Calculated properties

Ir(111), with a quarter layer of O in fcc hollows (2×2), Cl atom (bonded to Zr; one of 2 alike) of intact adsorbed ZrCl4, coverage 0.98 per nm²; r2SCAN ΔSCF on r2SCAN+rVV10 geometries (remark: not checked against measurements); core-level Cl 2p3/2 binding-energy shift (relative to Cl bonded to Zr in gaseous ZrCl4, after adding the adsorbate-free surface's work function) -2.42 eV; initial-state part of the Cl 2p3/2 shift (relative to Cl bonded to Zr in gaseous ZrCl4, after adding the adsorbate-free surface's work function) -0.43 eV; final-state (screening) part of the Cl 2p3/2 shift (relative to Cl bonded to Zr in gaseous ZrCl4, after adding the adsorbate-free surface's work function) -1.99 eV
bare Mo(110), Cl atom (bonded to 3 Mo of the surface) of the adsorbed product of the step SiCl4 → SiCl3* + Cl*, coverage 0.89 per nm²; RPBE ΔSCF on r2SCAN+rVV10 geometries (remark: not checked against measurements; the product may have lower forms); core-level Cl 2p3/2 binding-energy shift (relative to Cl bonded to Si in gaseous SiCl4, after adding the adsorbate-free surface's work function) -2.75 eV
fluorine-terminated (101) surface of α-cristobalite SiO₂ with 4.9 F atoms/nm², Cl atom (bonded to Hf; one of 4 alike) of intact adsorbed HfCl4, adsorption density 0.61 nm⁻²; HSE06 ΔSCF on r2SCAN+rVV10 geometries (remark: not checked against measurements); core-level Cl 2p3/2 binding-energy shift (relative to Cl bonded to Hf in gaseous HfCl4) -0.81 eV
Cu(111) (clean surface), Cl atom (in ClSi; bonded to Si) of reacted SiCl2 (split into ClSi (on Cu) and Cl (on Cu)), adsorption density 1.14 nm⁻²; r2SCAN ΔSCF on r2SCAN+rVV10 geometries (remark: not checked against measurements; other products may be lower); core-level Cl 2p3/2 binding-energy shift (relative to Cl bonded to Si in gaseous SiCl2, after adding the adsorbate-free surface's work function) -2.15 eV; initial-state part of the Cl 2p3/2 shift (relative to Cl bonded to Si in gaseous SiCl2, after adding the adsorbate-free surface's work function) 0.34 eV; final-state (screening) part of the Cl 2p3/2 shift (relative to Cl bonded to Si in gaseous SiCl2, after adding the adsorbate-free surface's work function) -2.49 eV
(2×2)-O/Ru(0001) (0.25 ML, hcp hollow), Cl atom (bonded to Si, and to Ru of the surface; Cl-Si 2.39 Å, Cl-surface Ru 2.41 Å; one of 2 alike) of intact adsorbed Si2Cl6, adsorption density 0.99 nm⁻²; PBEsol ΔSCF on r2SCAN+rVV10 geometries (remark: not checked against measurements; at best metastable, as a reacted form is lower); core-level Cl 2p3/2 binding-energy shift (relative to Cl bonded to Si in gaseous Si2Cl6, after adding the adsorbate-free surface's work function) -2.76 eV
β-Si₃N₄(0001) slab terminated by 6.0 NH₂ and 6.0 NH per square nanometer of surface, Cl atom (bonded to Al; accepting an H bond from N; one of 2 alike) of intact adsorbed AlMeCl2, adsorption density 0.67 nm⁻²; PBEsol ΔSCF on r2SCAN+rVV10 geometries (remark: not checked against measurements); core-level Cl 2p3/2 binding-energy shift (relative to Cl bonded to Al in gaseous AlMeCl2) -2.98 eV
(NH₂ + H)/Si(100)-(2×1) (one pair per dimer, all NH₂ on one side of the row), Cl atom (no bond to the surface; accepting 2 H bonds from N) of reacted HCl (split into Cl (with no bond to the surface) and H (on N)), adsorption density 0.85 nm⁻²; r2SCAN ΔSCF on r2SCAN+rVV10 geometries (remark: not checked against measurements; other products may be lower); core-level Cl 2p3/2 binding-energy shift (relative to Cl bonded to H in gaseous HCl) -6.20 eV; initial-state part of the Cl 2p3/2 shift (relative to Cl bonded to H in gaseous HCl) -2.95 eV; final-state (screening) part of the Cl 2p3/2 shift (relative to Cl bonded to H in gaseous HCl) -3.25 eV
hydroxylated m-HfO₂(1̄11) with terminal and bridging OH coverages of 2.3 and 2.3 nm⁻², Cl atom (in C3H7Cl2Si; bonded to Si, and to Hf of the surface; one of 2 alike) of the adsorbed product of the step O-H* + Si(nPr)Cl3 → O-Si(nPr)Cl2* + HCl, adsorption density 0.76 nm⁻²; PBEsol ΔSCF on r2SCAN+rVV10 geometries (remark: not checked against measurements; the product may have lower forms); core-level Cl 2p3/2 binding-energy shift (relative to Cl bonded to Si in gaseous Si(nPr)Cl3) -2.14 eV
bare, unpassivated (110) RuAl, Cl atom (bonded to H, and to Ru of the surface) of intact adsorbed HCl, adsorption density 1.00 nm⁻²; PBEsol ΔSCF on r2SCAN+rVV10 geometries (remark: not checked against measurements; at best metastable, as a reacted form is lower); core-level Cl 2p3/2 binding-energy shift (relative to Cl bonded to H in gaseous HCl, after adding the adsorbate-free surface's work function) -1.97 eV
clean α-Al₂O₃(0001) surface, Cl atom (bonded to Hf, and to Al of the surface; Cl-Hf 2.59 Å, Cl-surface Al 2.27 Å; one of 2 alike) of intact adsorbed HfCl4, adsorption density 0.73 nm⁻²; PBEsol ΔSCF on r2SCAN+rVV10 geometries (remark: not checked against measurements; at best metastable, as a reacted form is lower); core-level Cl 2p3/2 binding-energy shift (relative to Cl bonded to Hf in gaseous HfCl4) -1.51 eV
bare amorphous InGaZnO4, Cl atom (bonded to Si; Cl-Si 2.12 Å; one of 3 alike) of intact adsorbed Si2Cl6, coverage 0.86 per nm²; PBEsol ΔSCF on r2SCAN+rVV10 geometries (remark: not checked against measurements; one small patch, and a learned potential made the glass; at best metastable, as a reacted form is lower); core-level Cl 2p3/2 binding-energy shift (relative to Cl bonded to Si in gaseous Si2Cl6) -1.52 eV